formula  space group  system  method  remark  result
NiAl intermetallic  Pm-3m, No. 221  (301) surface plane, unreconstructed, vicinal to Al-ended (100), second lowest-energy edge termination in PBEsol at midway chemical potentials, whose least coordinated atom is Al with 6 neighbours, with 0.5 more Al atoms per period than the crystal and its terraces would have  LDA on rescaled PBEsol geometries  not checked against measurements; may include a rearrangement that the flat terrace's cell can't make  surface energy (chemical potentials midway between the pure elements' limits) 2.50 J/m²
In(NMe2)3 adsorbed on bare wurtzite ZnO(10-10)  -  coverage 0.54 per nm², intact  rev-vdW-DF2//r²SCAN+rVV10  not checked against measurements; counts from the monomer, though the vapour can be largely dimers  adsorption energy (negative if bound) -3.86 eV
amorphous InGaZnO4 with a low mass density of 4.75 g cm⁻³  -  In atom (bonded to 5 O; 3.62 Å from the defect) at interstitial H (charge -1; as a hydroxyl; nearest metals Zn at 2.4 Å, In at 2.7 Å, In at 2.8 Å, Zn at 2.9 Å and In at 2.9 Å)  HSE06 on r²SCAN geometries  such values missed their lab check, which had only other elements; a learned potential made the glass; metals trap two of the electrons, and in HSE06 such forms are almost never as stable as charge +1; includes a lasting rearrangement of the glass  quadrupole coupling C_Q of ¹¹⁵In -151 MHz
the gas-phase dissociative ionization e⁻ + TiBr → Ti⁺ + Br + 2 e⁻  -  -  CCSD(T)//ωB97X-D3(BJ)  not checked against measurements; includes a large, rough spin-orbit shift  thermochemical threshold energy at 0 K 10.65 eV
gaseous GaMe2(SMe)  -  name: (methanethiolato)dimethylgallium  ωB97M-V//ωB97X-D3(BJ)  not checked against measurements  vertical ionization energy 8.83 eV; adiabatic ionization energy 8.36 eV; adiabatic electron affinity 0.11 eV; anion vertical detachment energy 1.06 eV
bare Mo(110)  -  MoO2Cl2 adsorbed on a full inhibitor layer of 1,3-dimethylimidazol-2-ylidene (bound by IMe → C5H7N2* + ½ H2; 2.6 per nm²), less one molecule per cell,, 1.54 nm² cell  transition-state theory on rev-vdW-DF2//r²SCAN+rVV10  not checked against measurements; its electronic state is in doubt; with estimated vibrations  Arrhenius activation energy of molecular desorption (400 °C) 4.65 eV; log10 of the rate constant of molecular desorption in s⁻¹ (250 °C) -26.7; log10 of the rate constant of molecular desorption in s⁻¹ (400 °C) -16.6; log10 of the rate constant of molecular desorption in s⁻¹ (550 °C) -10.3
reaction Cu(dmap)2* → Cu(dmap)* + dmap* on Al-terminated θ-CuAl2(001) precovered with 1.6 dmap per nm²  -  1.83 nm² cell, dmap: 1-dimethylamino-2-propoxide  harmonic transition-state theory on RPBE//rev-vdW-DF2  the layer rearranges into a higher form than its reference, and a lower one may exist; the surface itself rearranges; the barrier may be far too high, as the top wasn't joined to the reactant; no saddle, as the path falls straight to the products; may be too fast, as any rise to the separated fragments isn't counted  log10 of the forward rate constant in s⁻¹ (200 °C) -6.8; log10 of the forward rate constant in s⁻¹ (300 °C) -3.5; log10 of the forward rate constant in s⁻¹ (400 °C) -1.2
surface reaction NH3(ads) → NH2(ads) + H(ads) on Ir(111) precovered with 1.2 ethylcyclopentadienyl groups per nm²  -  1.61 nm² cell  harmonic transition-state theory on RPBE//rev-vdW-DF2  -  log10 of the forward rate constant in s⁻¹ (200 °C) 1.3; log10 of the forward rate constant in s⁻¹ (300 °C) 3.3; log10 of the forward rate constant in s⁻¹ (400 °C) 4.7; log10 of the backward rate constant in s⁻¹ (300 °C, per site at unit coverages) 7.5
isolated slab with 8 metal-atom layers built from bulk P42/nmc HfO2 in the (112) orientation  -  indexed on a 3.6 × 3.6 × 5.2 Å cell, with 1 H2O taken up on each face per 36 Å² cell  LDA on r²SCAN+rVV10 geometries  not checked against measurements  energy of the crystal that it was cut from relative to the bulk monoclinic (P21/c) phase 114.6 meV per cation
clean W(110)  -  reaction Ru(tmm)(CO)3 → C7H5O3Ru* + H* (by C-H scission; Ru(tmm)(CO)3 = tricarbonyl(trimethylenemethane)ruthenium) at a full inhibitor layer of butanal (bound by butanal → C4H7O* + ½ H2; 4.0 per nm²), less one molecule per cell,, 1.48 nm² cell  optB88-vdW//r²SCAN+rVV10  not checked against measurements; no path to this product was searched; the inhibitors move aside, over an unknown barrier  reaction energy (from the separated reactants to the adsorbed products) -2.12 eV
Al2Sc  Fd-3m  off-center Cl on Al's site  RPBE + defect scattering theory  not checked against measurements  residual resistivity in the dilute limit 28.1 μΩ cm per at.%
gaseous CoF(CO)2  -  name: dicarbonylfluorocobalt  PBE0-D3(BJ)//ωB97X-D3(BJ)  not checked against measurements  vertical ionization energy 9.16 eV; adiabatic ionization energy 8.52 eV; adiabatic electron affinity 1.63 eV; anion vertical detachment energy 1.89 eV
gas-phase DEA reaction e⁻ + SbS → Sb + S⁻  -  -  PBE0-D3(BJ)//ωB97X-D3(BJ)  not checked against measurements  thermochemical threshold energy at 0 K 1.58 eV
gas-phase oxygen transfer RhCp + N2O → RhOCp + N2  -  -  ωB97X-D3(BJ)  -  Hirshfeld charge on the Rh in the first reactant 0.23 e; N-O distance (reacting bond in the second reactant) 1.18 Å; N-O Mayer bond order (reacting bond in the second reactant) 1.74; Hirshfeld charge on the N at the reaction site in the second reactant 0.22 e
the gas-phase ligand exchange Ru(EtCp)2 + AlCl3 → Ru(EtCp)Cl + Al(EtCp)Cl2  -  -  transition-state theory with Eckart tunneling on ωB97M-V//ωB97X-D3(BJ)  not checked against measurements; in ωB97M-V at 300 °C it's limited by the products' separation, so only an upper bound  log10 of the rate constant in cm³ molecule⁻¹ s⁻¹ (100 °C, high-pressure limit) -40.8; log10 of the rate constant in cm³ molecule⁻¹ s⁻¹ (200 °C, high-pressure limit) -33.7; log10 of the rate constant in cm³ molecule⁻¹ s⁻¹ (300 °C, high-pressure limit) -29.1; log10 of the rate constant in cm³ molecule⁻¹ s⁻¹ (400 °C, high-pressure limit) -25.8
gaseous ZrCl3(OCH2CF3)  -  name: trichloro(2,2,2-trifluoroethoxo)zirconium  ωB97M-V//ωB97X-D3(BJ)  -  Zr 4d share of the extra electron's orbital in the relaxed anion 69 %; Zr 5s share of the extra electron's orbital in the relaxed anion 14 %; Cl 3p share of the extra electron's orbital in the relaxed anion 9 %; share of the extra electron's orbital in the relaxed anion that lies outside the free atoms' occupied shells 6 %; root-mean-square radius of the extra electron's orbital in the relaxed anion 1.6 Å
unsupported (111) nanosheet comprising 10 cationic layers of orthorhombic Pca21-ZrO2  -  polar axis c, with 1 × (OH⁻ added on the positive face and H⁺ added on the negative face) per 46 Å² cell  r²SCAN+rVV10  not checked against measurements  mean cation Bader charge in cation layer 7 (counted from the polarization's positive face) 2.68 e; mean cation Bader charge in cation layer 8 (counted from the polarization's positive face) 2.68 e; mean cation Bader charge in cation layer 9 (counted from the polarization's positive face) 2.68 e; mean cation Bader charge in cation layer 10 (counted from the polarization's positive face) 2.65 e
adsorbed O2 on Rh(111) with preadsorbed CO at 6.0 per nm²  -  1.01 nm² cell  optB88-vdW//rev-vdW-DF2  the same calculation in rev-vdW-DF2 missed its lab check on clean surfaces  adsorption energy (negative if bound) -1.56 eV
Ta(HBr)(NH2)Br3(ads) on nitrogen-terminated ε-TaN(10-11)  -  -  optB88-vdW//rev-vdW-DF2  the same calculation in rev-vdW-DF2 missed its lab check  formation energy (against Ta(s), HBr(g), NH3(g) and H2(g)) -7.61 eV
surface reaction Al(N(CH3)2)3Cl(ads) → Al(N(CH3)2)3(ads) + Cl(ads) on Al3Sc(111) with mixed Al/Sc termination  -  -  harmonic transition-state theory on r²SCAN+rVV10//rev-vdW-DF2  the same calculation in rev-vdW-DF2 missed its lab check on barriers  log10 of the forward rate constant in s⁻¹ (200 °C) 7.4; log10 of the forward rate constant in s⁻¹ (300 °C) 8.7; log10 of the forward rate constant in s⁻¹ (400 °C) 9.6; log10 of the backward rate constant in s⁻¹ (300 °C, per site at unit coverages) 5.6
α-cristobalite SiO2(101) with 4.9 single silanols per nm²  -  etch step (*O)2SiF2 + CH2F2(g) → (*O)SiF3 + *OCH2F (CH2F2 breaking the Si-O back bond; once the site has reacted with 1 HF), 1.63 nm² cell  rev-vdW-DF2//r²SCAN+rVV10  r2SCAN+rVV10 missed its lab check on barriers  activation barrier (from the adsorbed state) 2.20 eV; transition-state energy (relative to the separated reactants) 1.92 eV; reverse barrier 1.95 eV; overall barrier (largest rise from any state to a later one) 2.20 eV
SiC  P63mc  4H polytype, in compression along [2-1-10], other stresses relaxed  r²SCAN  on a k-mesh that may miss the band edges; past the first instability in r2SCAN  computed band gap (at 18% compressive strain) 0.00 eV; computed band gap (at 20% compressive strain) 0.00 eV; computed band gap (at 21% compressive strain) 0.00 eV; computed band gap (at 22% compressive strain) 0.00 eV
TiO2 (rutile phase, 8-f.u. supercell, 1 Ti replaced with Si)  -  (110) film clamped to the lattice of IrO2, space group Cm, the ideal rutile cell's axes a ≤ b  r²SCAN+rVV10  this method missed its lab check; for one orientation of the dopants; the cell is polar, so this may be a frozen ferroelectric's response; r2SCAN+rVV10 missed a lab check of how strain shifts anatase's soft mode; undoped rutile TiO2 comes out much too soft  soft-mode frequency along a 136 cm-1; soft-mode frequency along b 136 cm-1; soft-mode frequency along c 214 cm-1; soft-mode share of the ionic permittivity along a 0.15; soft-mode share of the ionic permittivity along b 0.15; soft-mode share of the ionic permittivity along c 0.10
adsorbed RuCl on Al-terminated RuAl(100)  -  -  rev-vdW-DF2  this method missed its lab check  formation energy (against Ru(s), HCl(g) and H2(g)) -0.46 eV
non-crystalline sp² BN  -  one N2 molecule, at one cell's lowest site, centred 3.23 Å from the nearest atom of the undisturbed glass, closest contact N to B 3.07 Å  rev-vdW-DF2 on r²SCAN+rVV10 geometries  not checked against measurements; the glass is a bond-switching model; for the intact gas, which may also react with the glass  solution energy (from the free gas, negative if bound) -0.38 eV
H-terminated Si(111) with one H per top-layer Si atom  -  etch step (*Si)GeH(OH)2 + HF(g) → *SiH + GeHF(OH)2(g) (HF breaking the last Ge-Si back bond), 1.15 nm² cell  ωB97M-V//r²SCAN+rVV10  not checked against measurements  adsorption energy before reaction (negative if bound) -0.49 eV; reaction energy (from the separated reactants to the separated products) -0.24 eV; reaction energy (from the separated reactants to the adsorbed products, before desorption) -0.51 eV; desorption energy of the gaseous product 0.26 eV
clean Cu(111)  -  reaction Mo(NtBu)2(NMe2)2 → Mo(NtBu)(NMe2)2* + NtBu* (Mo(NtBu)2(NMe2)2 = bis(tert-butylimido)bis(dimethylamido)molybdenum), 1.48 nm² cell  optB88-vdW//r²SCAN+rVV10  r2SCAN+rVV10 missed its lab check on barriers  activation barrier (from the adsorbed state) 1.15 eV; transition-state energy (relative to the separated reactants) -0.28 eV
the gas-phase reaction MoF6 + Si(NH2)(OSiH3)3 → Mo(NH2)F5 + SiF(OSiH3)3  -  second reactant: a molecular model of an amino group on oxide; surface modeled: silicon oxynitride  transition-state theory with Eckart tunneling on ωB97M-V//ωB97X-D3(BJ)  not checked against measurements  log10 of the rate constant in cm³ molecule⁻¹ s⁻¹ (100 °C, high-pressure limit) -19.5; log10 of the rate constant in cm³ molecule⁻¹ s⁻¹ (200 °C, high-pressure limit) -19.0; log10 of the rate constant in cm³ molecule⁻¹ s⁻¹ (300 °C, high-pressure limit) -18.7; log10 of the rate constant in cm³ molecule⁻¹ s⁻¹ (400 °C, high-pressure limit) -18.5
amorphous In-Ga-Zn oxide (In:Ga:Zn = 2:3:1)  -  O atom (bonded to 1 In, 1 Ga and 1 Zn at 1.80 to 2.14 Å), defect-free, quenched sample 2  HSE06 on r²SCAN geometries  such values missed their lab check; a learned potential made the glass  quadrupole coupling C_Q of ¹⁷O 4.99 MHz
reaction ring-C6* → chain-C6* on Ni-terminated δ-Ni2Si(100) (axes b < a < c)  -  chain-C6: a chain of bare carbon atoms, ring-C6: a ring of bare carbon atoms  r²SCAN+rVV10//rev-vdW-DF2  the same calculation in rev-vdW-DF2 missed its lab check  activation barrier from the adsorbed reactant 0.26 eV
gas-phase dissociation CuMe2 → CuMe + CH3  -  -  PBE0-D3(BJ)//ωB97X-D3(BJ)  not checked against measurements; the double hybrid and the other functionals disagree  bond dissociation energy at 0 K 1.27 eV
indium aluminum arsenide In3AlAs4  P-43m, No. 215  Cl_i defect, an ordered alloy  HSE06  a lower state may be missing; spin-orbit coupling matters here, and is left out; this method missed its lab check  transition level above valence band (+1/-1) 0.91 eV; transition level below conduction band (+1/-1) 0.13 eV